DFT results

* cadmium zinc sulfide (Cd₄Zn₃S₇) (Imm2, No. 44), point defect P_{S} (site 4 of 7), 1 in 14: MACE-MPA-0 (machine-learned potential) substitution energy E_sub 1.49 eV
* zirconium copper telluride (Zr₆CuTe₂) (P6̄2m, No. 189), (101̄0) facet, 19.7 Å film: hybrid DFT (HSE06) N(E) within ~0.2 eV of EF 0.714 states/eV per atom